Calculated properties

When Mo in hcp Ru at the symmetric tilt grain boundary with boundary plane (10-12) and rotation axis [1-210] (solute coverage of one atom per 0.69 nm²) is calculated with DFT (r2SCAN) (remark: this method missed its lab check), the segregation energy at the preferred site with respect to the substitutional position in bulk Ru (negative = exothermic) is -0.26 eV.